When Cu2RuO4 (Imm2) is calculated with DFT-r2SCAN, the magnetization M is 0.1 μB/atom. We ran DFT-r2SCAN on Sr2BiAlO5 (P2_1, #4) and found that its magnetization M is 0.0 μB/atom. We ran DFT-PBEsol on the (11-26) surface of Nb2V3Ge (R-3m) and found that its specific surface energy is 2.7 J m-2. When CaIrO4 (Pbcn, #60) is calculated with DFT-r2SCAN, the magnetization M is 0.0 μB/atom.